## Lu5ScIrO12 (space group P1, #1)
HSE06 results
volume: 12.6 A^3/atom